Simulation summary

- dried amorphous SiO2 with strained, exposed Si sites and 1.4 free OH/nm², band of the bend of OH bonded to Si (one mode per cell) at the reacting site before the step O-H* + HfCl4 → O-HfCl3* + HCl, slab model with a cell area of 1.5 nm²: rev-vdW-DF2 (remark: such values missed their lab check in r2SCAN+rVV10; one small patch, and a learned potential made the glass) harmonic wavenumber 835 cm-1
- β-Si3N4(0001) (NH2: 6.0 nm⁻², NH: 6.0 nm⁻²), band of the antisymmetric N-C stretch of CH3 bonded to N (one mode per cell) at the reacting site after the step N-H* + SiMe2(NMe2)2 → N-SiMe2(NMe2)* + HNMe2, slab model with a cell area of 1.5 nm²: rev-vdW-DF2 (remark: such values missed their lab check in r2SCAN+rVV10; the product may have lower forms) harmonic wavenumber 1161 cm-1
- bare Ru(0001) surface, band of the rock of CH3 bonded to N (the lower in wavenumber of 2 such; one mode per cell) at the reacting site after the step NMe2* → MeN=CH2* + H* (earlier: NMe2 is adsorbed alone), slab model with a cell area of 1.0 nm²: rev-vdW-DF2 (remark: such values missed their lab check in r2SCAN+rVV10; the product may have lower forms) harmonic wavenumber 1054 cm-1